compound	symmetry	method	bulk modulus [GPa]
Ba2Cu2O5	Pna21	r2SCAN+U+rVV10	41